Computed values

Within HSE06 on HSE06+D3(BJ) geometries, a Se atom (bonded to 3 W at 2.51 to 2.52 Å; 1.6 Å into the monolayer WSe2 from the interface) in a stack of a-HfO₂-coated WSe₂ monolayer (remark: one small model of the interface) is found to have an intrinsic-atomic-orbital (IAO) charge of Se (ground state) of -0.15 e.